a-Al2O3 with a surface OH coverage of 7.2 per nm², reaction O-H* + WCl5 → O-WCl4* + HCl at a full inhibitor layer of (dimethylamino)trimethylsilane (bound by SiMe3(NMe2) + H* → SiC3H9* + C2H7N; 2.7 per nm²), A = 1.11 nm² per cell by HSE06-D3(BJ)//r²SCAN+rVV10 (remark: not checked against measurements; from a constrained structure, not a true saddle; one patch of a glass that a learned potential made; the slab has a lower form) -> energy of the transition state with respect to the separated reactants 0.51 eV, activation energy from the adsorbed state 1.38 eV, transition-state energy difference between the inhibited and uninhibited surfaces (inhibited − uninhibited, each at its best site) 2.05 eV
α-cristobalite SiO2(101) with 4.9 F per nm², etch step (*O)2SiF2 + H(g) → (*O)SiHF2 + *O• (H• breaking the Si-O back bond, from the Si side; once the site has reacted with 1 HF), 1.63 nm² cell by r²SCAN+rVV10 -> ZPE correction to the activation energy from the adsorbed state 0.11 eV, zero-point vibrational energy correction to the TS energy, with separated reactants as the zero of energy 0.13 eV, zero-point vibrational energy correction to the adsorption energy before reaction 0.03 eV
monoclinic gallium oxide, Cl at the O position (Cl_O), +1 charged defects at 1 × 10²⁶ m⁻³, on the 3-coordinated O site linking two Ga-centered octahedra, ignoring scattering by free electrons and holes by r²SCAN + T-matrix and Boltzmann transport (remark: this method missed its lab check on dopants that give free carriers) -> mean inverse phonon lifetime at 1.5 THz from the defect mass difference alone 0.031 ns⁻¹, mean inverse phonon lifetime at 2 THz from the defect mass difference alone 0.11 ns⁻¹, mean inverse phonon lifetime at 3 THz from the defect mass difference alone 0.49 ns⁻¹, mean inverse phonon lifetime at 4 THz from the defect mass difference alone 5.1 ns⁻¹, mean inverse phonon lifetime at 6 THz from the defect mass difference alone 16 ns⁻¹
fluorite-type CoSi2 (Fm-3m), Al migration by the vacancy mechanism, path: the lowest for long-range travel, on Co's site, paired with a vacancy of Co by r²SCAN (remark: a rival form or path lies close; not checked against measurements) -> pressure derivative of the migration barrier, dE_m/dP 4.8 Å³, rate of change of the diffusion barrier with equibiaxial tensile strain in the (001) plane, lowest value over orientations -129 meV/%, rate of change of the diffusion barrier with equibiaxial tensile strain in the (001) plane, highest value over orientations 18 meV/%, (∂E_m/∂ε)_min over orientations, uniaxial stress along [100], tension positive -56 meV/%, largest (most positive) strain coefficient of the migration energy among orientations, under uniaxial tension along [100] 36 meV/%
initially clean anatase TiO2(101) after adsorption of 0.9 HF/nm², reaction HF(g) → HF(surface, split or whole), surface area of 1.16 nm² per cell by rev-vdW-DF2//r²SCAN+rVV10 (remark: not checked against measurements) -> coverage-averaged reaction energy, 0 → this coverage -1.04 eV
rutile TiO2, (100) film strained 50% of the way to the lattice of WO2, space group C2 by PBEsol (remark: not checked against measurements) -> lowest Γ-point optical phonon frequency (24-atom cell, no LO-TO splitting) 19 1/cm, ω_max(Γ) (optical modes, 24-atom cell, no LO-TO splitting) 793 1/cm
wurtzite GaN (P63mc), Si on Ga's site, charge +1, C3v symmetry, local vibrational mode: the 4th highest of 5, 2-fold degenerate, in a phonon gap by r²SCAN (remark: its lab check passed, but had no case like this) -> ω_harm 397 1/cm, harmonic vibrational frequency with silicon-30 substituted for the defect's silicon-28 atom 392 1/cm
a-InGaZnO4, Ga atom (bonded to 4 O; 3.55 Å from the defect) at an O vacancy holding two H (charge +2; as one H on metal and a hydroxyl; the missing O was bonded to 2 In, 1 Ga and 1 Zn; nearest metals In at 2.0 Å, Zn at 2.1 Å, Ga at 2.3 Å, In at 2.8 Å and Zn at 3.2 Å) by HSE06 on r²SCAN geometries (remark: such values missed their lab check; a learned potential made the glass; the sign means little, as η is near 1) -> ⁷¹Ga QCC (C_Q) 26.0 MHz
Co at the grain boundary of a Σ7 (321)[-111] symmetric tilt bicrystal of fcc Rh, substitutional at Rh site, 3.7 solute atoms/nm² by r²SCAN + Landauer transport (remark: this method missed its lab check on pure metals' clean boundaries; what a magnetic solute adds depends strongly on the functional; may not be converged) -> ΔRA relative to the clean boundary -0.022 fΩ m², resistance-area product 0.481 fΩ m², mean reflection coefficient for electrons 52.6 %, ballistic Landauer conductance per unit area 1.094 ×10¹⁵ S/m²
CCCC on the Al/Co-terminated (110) surface of CoAl by rev-vdW-DF2 -> minimum bond length from adsorbed-species carbon to surface cobalt 1.86 Å, minimum bond length from adsorbed-species carbon to surface aluminum 2.09 Å, longest C-C bond length in the adsorbate 1.40 Å
gas-phase reaction Ge(NMe2)4 + NH3 → Ge(NH2)(NMe2)3 + HNMe2 by r²SCAN-D4//PBE0-D3(BJ) (remark: not checked against measurements; the barrier from the reactants' complex may be much higher) -> Δ‡H (one step, 298 K, from separated reactants) 105.7 kJ mol⁻¹
atomic H adsorbed on Ru(0001) precovered with 1.3 dmbd per nm², 1.59 nm² cell, dmbd: 2,3-dimethylbutadiene by RPBE//rev-vdW-DF2 (remark: the same calculation in rev-vdW-DF2 missed its lab check on clean surfaces) -> formation energy E_f with respect to gaseous H2 -0.48 eV